First-principles data

InGeBr<sub>3</sub> (10-10) surface (#148), t<sub>film</sub> = 8.4 Å / DFT-PBEsol / mean distance to the nearest neighbour: 2.679 Å / distance between the film's outermost nuclei: 7.895 Å / shortest distance between two atoms: 2.445 Å